{"compound": "O4 Pt1 Sn1", "space_group": "No. 109", "system": "F-on-O substitution (F_O) (next to 1 Pt and 2 Sn), substituted fraction x = 1/16", "method": "HISS", "computed widest gap near the Fermi level [eV]": 2.666, "computed gap between filled and empty levels [eV]": 2.666, "net spin moment of the cell [μB]": 1, "largest spin moment on one atom [μB]": 0.607}
{"compound": "Ag1 Cu2 P1 S4", "space_group": "No. 31", "system": "Te-on-S substitution (Te_S) (site 2 of 3), substituted fraction x = 1/16", "method": "GGA-PBEsol", "computed widest gap near the Fermi level [eV]": 0.972, "computed gap between filled and empty levels [eV]": 0.972}
{"compound": "Ba2 Cl2 Ni1 O10 Te4", "space_group": "No. 2", "system": "N-on-O substitution (N_O) (site 5 of 5), substituted fraction x = 1/20", "method": "r²SCAN", "computed widest gap near the Fermi level [eV]": 0.888, "computed gap between filled and empty levels [eV]": 0.811}
{"compound": "ordered In0.25Al0.75P0.75As0.25", "space_group": "No. 25", "method": "HSE", "computed widest gap near the Fermi level [eV]": 2.081, "computed gap between filled and empty levels [eV]": 2.081}
{"compound": "I6 K1 Sc1 Tl2", "space_group": "No. 146", "system": "neutral interstitial Tl (Tl_i), 30 atoms per supercell", "method": "HSE", "computed widest gap near the Fermi level [eV]": 2.554, "computed gap between filled and empty levels [eV]": 0.112, "net spin moment of the cell [μB]": 1, "largest spin moment on one atom [μB]": 0.757}
{"compound": "chalcopyrite CuGaSe2", "system": "Tl-on-Ga substitution (Tl_Ga), Tl doping level: 25%", "method": "N12-SX", "computed widest gap near the Fermi level [eV]": 0.779, "computed gap between filled and empty levels [eV]": 0.779, "expt.": "undoped CuGaSe2 (I-42d): band gap = 1.68 eV (bulk)"}
{"compound": "rock-salt BaO", "space_group": "Fm-3m", "system": "H substituting for O, 1 in 16", "method": "EV93", "remark": "doubtful: the moment doesn't fit the electron count, so bands are partly filled on this k-mesh", "computed widest gap near the Fermi level [eV]": 2.311, "computed gap between filled and empty levels [eV]": 0.000, "expt.": "undoped BaO (cubic, Fm-3m): band gap = 3.8 eV (300 K)"}
{"compound": "ZnMoO4", "space_group": "P2/c", "method": "TM", "computed widest gap near the Fermi level [eV]": 2.432, "computed gap between filled and empty levels [eV]": 2.432, "expt.": "band gap = 3.22 eV (wolframite)"}
{"compound": "ordered K0.5Na0.5SnCl3", "space_group": "No. 146", "system": "neutral Sn monovacancy (V_Sn) (3-fold site), 30 atoms per supercell", "method": "DFT-LDA", "remark": "doubtful", "computed widest gap near the Fermi level [eV]": 1.605}
{"compound": "CaWO4", "space_group": "I41/a", "system": "Mg substituting for W, 1 in 8", "method": "HISS", "computed widest gap near the Fermi level [eV]": 4.379, "computed gap between filled and empty levels [eV]": 4.379, "net spin moment of the cell [μB]": 4, "largest spin moment on one atom [μB]": 0.834}
{"compound": "ordered Mg0.5Zn1.5SiO4", "space_group": "No. 44", "method": "DD-r2SCANH", "computed widest gap near the Fermi level [eV]": 5.836, "computed gap between filled and empty levels [eV]": 5.836}
{"compound": "Al3 N1 P2", "space_group": "No. 186", "system": "neutral Al monovacancy (V_Al) (next to 4 P), 48 atoms per supercell", "method": "HSE", "remark": "doubtful: the moment doesn't fit the electron count, so bands are partly filled on this k-mesh", "computed widest gap near the Fermi level [eV]": 0.435, "computed gap between filled and empty levels [eV]": 0.000, "net spin moment of the cell [μB]": 0.501, "largest spin moment on one atom [μB]": 0.047}
{"compound": "F8 Ni1 Y2", "space_group": "No. 12", "system": "neutral F monovacancy (V_F) (next to 1 Ni and 1 Y), 33 atoms per supercell", "method": "HSE", "computed widest gap near the Fermi level [eV]": 2.115, "computed gap between filled and empty levels [eV]": 2.115, "net spin moment of the cell [μB]": 5, "largest spin moment on one atom [μB]": 1.792}
{"compound": "Ba2 Cl1 H2 I1 O2", "space_group": "No. 156", "method": "GGA-PBEsol", "computed widest gap near the Fermi level [eV]": 3.590, "computed gap between filled and empty levels [eV]": 3.590}
{"compound": "Cu2 Mg1 Se4 Si1", "space_group": "No. 31", "system": "Bi-on-Si substitution (Bi_Si), substituted fraction x = 1/4", "method": "GGA-PBEsol", "computed widest gap near the Fermi level [eV]": 0.914, "computed gap between filled and empty levels [eV]": 0.000}
{"compound": "As1 In3 Se4 Zn1", "space_group": "No. 1", "system": "Cd-on-In substitution (Cd_In) (site 2 of 3), substituted fraction x = 1/12", "method": "HSE", "computed widest gap near the Fermi level [eV]": 1.594, "computed gap between filled and empty levels [eV]": 0.000}